| formula | method | remark | result |
|---|---|---|---|
| single Al adatom on freestanding graphene with a trivacancy (V3) | r2SCAN+rVV10 | not checked against measurements; leaving the opening costs more | barrier to pass through the sheet from where it lands 0.10 eV |
| individual Ta atom on a free-standing 1H-WS₂ membrane with a defect cut from its upper face by removing one W and three S atoms bonded to it | r2SCAN+rVV10 | not checked against measurements; leaving the opening costs more | barrier to pass through the sheet from where it lands (from above) 0.03 eV; barrier to pass through the sheet from where it lands (from below) 0.94 eV |
| Pd single atom on a free-standing 1H-WSe₂ monolayer with a single O-for-Se substitution in the top Se layer | r2SCAN+rVV10 | not checked against measurements | barrier to pass through the sheet from where it lands (from above) 3.44 eV; barrier to pass through the sheet from where it lands (from below) 3.62 eV |
| single Au atom on suspended single-layer 1T-SnS₂ with one V_S in the top face | HSE06+rVV10 on r2SCAN+rVV10 geometries | not checked against measurements | barrier to pass through the sheet from where it lands (from above) 1.41 eV; barrier to pass through the sheet from where it lands (from below) 1.26 eV |